Simulation summary

- monoclinic Ni6PtZn2 (C2/m): HISS net moment 0.54 μB/atom
- ZnCdMnNbO6 (P1): TM net moment 0.40 μB/atom
- SrMnGe (P4/nmm), (100) surface, 6.0 Å film: HSE12 net moment 1.14 μB/atom
- tetragonal Al3Mn4Ta (110) (P4/mmm), 4.2 Å thin film: r²SCAN net moment 1.54 μB/atom
- cubic AlNiPdRh (F-43m): PBEsol+SOC net moment 0.19 μB/atom
- trigonal CoCu2Ni3 (11-20) (P3m1), 4.9 Å thin film: HISS net moment 0.83 μB/atom
- orthorhombic Co6Fe3GeMn2 (Immm): r²SCAN net moment 2.00 μB/atom
- orthorhombic CdO3V (100) (Pnma), 21.4 Å thin film: PBEsol net moment 0.20 μB/atom